Calculated properties

bare a-InGaZnO4, surface In atom (bonded to 4 O, and to F of the adsorbate; 1.2 Å below the adsorbate-free surface's top heavy atom) beside intact adsorbed SiF4, coverage 0.86 per nm² by r2SCAN on r2SCAN+rVV10 geometries (remark: one small patch, and a learned potential made the glass) → initial-state Bader charge of In (no core hole) 1.89 e, Bader charge of In with the core hole (hole charge included) 2.34 e